Simulation summary

[r2SCAN] Tl2Si2O5 (R32), (0001) surface: ionization potential = 5.3 eV
[r2SCAN] LaNbO4 (010) (Cmc2_1, No. 36): ionization potential = 6.5 eV
[r²SCAN+U] NiMn(BO3)2 (01-12) (R-3, No. 148): ionization potential = 7.9 eV
[r2SCAN] LiHfO(AsO4) (Pnma, No. 62), (001) facet: ionization potential = 6.2 eV
[r2SCAN] AgAl3As2Se2 (P-4m2), (001) surface: ionization potential = 5.5 eV
[r2SCAN] ordered Mg0.25Zn0.75Se (102) (I-42m, No. 121): ionization potential = 6.1 eV
[r2SCAN] LiGaGe2N4 (010) (Pmn2_1, No. 31): ionization potential = 5.4 eV
[r2SCAN] MgAlIrS4 (011) (Imma, No. 74): ionization potential = 4.2 eV
[r²SCAN+U] Ba2NiTeO6 (01-12) (R-3m, No. 166): ionization potential = 4.5 eV
[r²SCAN+rVV10] Mg2P2Se6 (0001) (P-31c, No. 163): ionization potential = 6.3 eV
[r2SCAN] Sc2Mo3O12 (100) (Pbcn, No. 60): ionization potential = 8.5 eV
[r²SCAN+rVV10] Sr2AuSb (111) (Fm-3m, No. 225): ionization potential = 3.0 eV
[r2SCAN] LiAlAs2 (100) (Pca2_1, No. 29): ionization potential = 4.7 eV
[r2SCAN] gamma-TeO2 (011) (P2_12_12_1, No. 19): ionization potential = 6.3 eV
[r²SCAN+rVV10] (BF3)(PF3) (P2_12_12_1, No. 19), (100) facet: ionization potential = 8.3 eV
[r2SCAN] Lu3O4F (001) (C2/m, No. 12): ionization potential = 6.3 eV